monoclinic Zr(SeO3)2(010) surface (P2_1/c), outermost layer O, subsurface O, from the bulk band edges by HSE06 -> IP 7.68 eV
monoclinic HfO2, W-vacancy pair (W_{Hf}–v_{Hf}) by r²SCAN (remark: W_Hf–v_Hf can rearrange into a lower defect; v_Hf(-4) may not be converged) -> association energy (energy released on pairing) for W_{Hf}^{2+} + v_{Hf}^{4-} ⇌ (W_{Hf}–v_{Hf})^{2-} 2.43 eV, association energy (energy released on pairing) for W_{Hf}^{+} + v_{Hf}^{4-} ⇌ (W_{Hf}–v_{Hf})^{3-} 1.34 eV
monoclinic Bi2O2Se (C2/c), native O interstitial (O_{i}), optimal growth conditions for forming the defect by r2SCAN+rVV10 with HSE06 band edges -> formation energy at the VBM for charge state +2 -0.50 eV, formation energy at the VBM for charge state +1 0.37 eV, formation energy at the VBM for charge state 0 0.74 eV, formation energy at the VBM for charge state -1 2.29 eV, formation energy at the VBM for charge state -2 3.02 eV
tetragonal GeS2 (P4_2/nmc), Cl on the S site (Cl_{S}) by r2SCAN+rVV10 with HSE06 band edges -> transition level ε(0/+) measured from the VBM 1.33 eV, transition level ε(0/+) measured down from the CBM 0.93 eV, transition level ε(-/0) measured from the VBM 1.62 eV, transition level ε(-/0) measured down from the CBM 0.64 eV
BaAg2MgV2O8 (P-3), interstitial H by r2SCAN with HSE06 band edges -> transition level ε(0/+) measured from the VBM 2.95 eV, transition level ε(0/+) measured down from the CBM 1.48 eV, transition level ε(-/0) measured from the VBM 3.84 eV, transition level ε(-/0) measured down from the CBM 0.59 eV
Sc2O2S (P63/mmc), interstitial H, in the growth that favours it most by r2SCAN with HSE06 band edges -> formation energy with the Fermi level at midgap 1.94 eV
alpha-quartz GeO2 (P3121), B on Ge's site by HSE06 (remark: shallow levels aren't counted) -> min. stable charge state -1 e
Be2SeS (I-42d), S on Se's site, in the growth that favours it most by r2SCAN with HSE06 band edges -> formation energy at the VBM for charge state 0 0.03 eV